Computed values

According to r2SCAN+rVV10, one adsorbed Al atom on the bare (100) surface of ZrN (remark: the program warned about an electronic state) has a minimum adatom–N distance at the TS of the lowest-barrier hop of 2.63 Å, a height above the topmost atom of the clean surface at the saddle point of the lowest-barrier hop of 2.08 Å, a Bader charge at the transition state of the lowest-barrier hop of -0.04 e and an unsigned Hirshfeld spin moment of the adatom in the transition state for the easiest hop of 0.00 Bohr magnetons. According to r2SCAN+rVV10, one adsorbed Sb atom on the bare (10-10) surface of AlN has a shortest distance to an N atom at the most stable adsorption site of 2.19 Å, an adsorption height at the most stable site, measured from the clean surface's topmost atom of 1.95 Å, a net Bader charge at the lowest-energy adsorption site of -0.12 e and an abs(μ_spin) on the adatom (Hirshfeld, lowest site) of 0.79 Bohr magnetons.